Task: estimate the LAK + Boltzmann transport with a constant mean free path result for cubic Laves phase YRh$_2$ (r2SCAN-optimized geometry) (remark: not checked against measurements).
Answer: relative resistivity change in a transverse magnetic field (orbital effect, averaged over three axes, B times mean free path of 100 T nm) 2.6 %, relative resistivity change in a transverse magnetic field (orbital effect, averaged over three axes, B times mean free path of 1000 T nm) 63 %, ordinary (orbital) longitudinal magnetoresistance averaged over three axes at a field–mean-free-path product of 100 T nm 0.77 % and ordinary (orbital) longitudinal magnetoresistance averaged over three axes at a field–mean-free-path product of 1000 T nm 14 %

Q: What does B2GP-PLYP-D3(BJ)//ωB97X-D3(BJ) give for gaseous Sb(vinyl)3 (name: trivinylantimony) (remark: not checked against measurements)?
A: The vertical ionization energy is 8.42 eV and the adiabatic ionization energy (rearranged cation) is 6.65 eV.